Calculated properties

When a single adatom of Mn at a step of type A (square microfacet) on Pd(111) is calculated with transition-state theory on PBEsol (remark: the same calculation in r2SCAN+rVV10 missed its lab check on barriers; only a scale, as the barrier is under 3 kT), the per-path rate constant for adatom hopping on the terrace at 250 °C is 2.5e+11 s⁻¹ and the per-path rate constant for adatom hopping on the terrace at 400 °C is 4.1e+11 s⁻¹.
We ran transition-state theory on RPBE with PBEsol's prefactor on one Au adatom at the triangular-microfaceted B step of the Ru(0001) surface (remark: the same calculation in r2SCAN+rVV10 missed its lab check on barriers; only a scale, as the barrier is under 3 kT) and found that its per-path rate constant for adatom hopping on the terrace at 250 °C is 1.3e+11 s⁻¹ and its per-path rate constant for adatom hopping on the terrace at 400 °C is 2e+11 s⁻¹.